Formula & Case & Functional & Remark & Result \\
\hline
(101) surface of α-cristobalite SiO2 with a single-silanol density of 4.9 nm⁻² & C atom (in C4H12NSi; bonded to 3 H and C; one of 3 alike) of the adsorbed product of the step O-H* + SiH2(NHtBu)2 → O-SiH2(NHtBu)* + tBuNH2, adsorbed at an areal density of 0.61/nm² & r²SCAN ΔSCF on r²SCAN+rVV10 geometries & not checked against measurements; the product may have lower forms & core-level C 1s binding-energy shift (relative to C bonded to 3 H and C in gaseous SiH2(NHtBu)2) 0.12 eV; initial-state part of the C 1s shift (relative to C bonded to 3 H and C in gaseous SiH2(NHtBu)2) 0.56 eV; final-state (screening) part of the C 1s shift (relative to C bonded to 3 H and C in gaseous SiH2(NHtBu)2) -0.44 eV \\
hydrogenated amorphous silicon nitride (SiN:H) with 20% H (modelled as Si44N62H26) & reaction Si-N + HBr → Si-Br + H-N of one molecule with one Si-N bond, at one 1.74 Å bond picked as typical, with the attacked Si bonded to 4 N, and the leaving N to 3 Si at angles of 116° and 126° to the bond & r²SCAN+rVV10 & this method missed its lab check on reaction energies; the glass is a bond-switching model; the molecule splits at another bond first & ΔG_rxn (25 °C, each gas at 1 bar) 1.78 eV; ΔG_rxn (400 °C, each gas at 1 bar) 2.38 eV; ΔG_rxn (900 °C, each gas at 1 bar) 3.15 eV \\
reactant complex for WCl5 + Si(OCH3)(OSiH3)3 → W(OSi(OSiH3)3)Cl4 + CH3Cl in the gas phase & doublet; second reactant: a molecular model of a methoxy group; surface modeled: silica & ωB97X-D3(BJ) & - & entropy difference ΔS vs. free reactants (298 K, 1 bar) -221.3 J/(mol K); Hirshfeld group charge Q of the atoms originating from the first reactant -0.07 e; net unpaired spin population on the atoms from the first reactant 0.98 \\
reaction 3/2 Ir(s) + O3(g) → 3/2 IrO2(s) & - & optB88-vdW//rev-vdW-DF2 & not checked against measurements & electronic energy change of the reaction, ΔE -5.96 eV; Gibbs free energy change at 200 °C for gaseous reactants and products each at 1 bar -4.81 eV; Gibbs free energy change at 300 °C for gaseous reactants and products each at 1 bar -4.59 eV; Gibbs free energy change at 400 °C for gaseous reactants and products each at 1 bar -4.37 eV \\